DFT results

With DFT (r2SCAN), we obtain for β′-MoO3 (space group P21/c) an electron polaron binding of 159 meV.